First-principles data

α-magnesium pyrovanadate (#14) by r2SCAN => formation energy -2.78 eV per atom [expt.: Mg2V2O7 (triclinic, P-1): formation enthalpy -2835.9 kJ/mol (298 K)]